Simulation summary

(101)-oriented alpha-cristobalite SiO2 with 4.9 Q3 Si-OH surface sites per nm², band of the O-H stretch of hydrogen-bonded OH bonded to Si (the higher in wavenumber of 2 such; one mode per cell) at the reacting site after the step O-MoCl4* + H2O → O-MoCl3(OH)* + HCl (earlier: MoCl5 binds at O-H and loses Cl as HCl), 1.6 nm² per periodic cell by DFT-PBEsol (remark: not checked against measurements; the product may have lower forms) → per-cell infrared absorption intensity for light polarized normal to the surface 200 km/mol